## a single Au adatom on Cu(100) under 1.5% of biaxial compression
r²SCAN+rVV10 results
shortest interatomic distance to Cu at the equilibrium adsorption site (lowest in energy): 2.54 angstrom
perpendicular height over the clean surface's highest atom, in the most favorable site: 1.84 angstrom
Bader charge at the preferred adsorption site: -0.39 e
absolute Hirshfeld spin moment of the adatom at its most stable site: 0.00 μB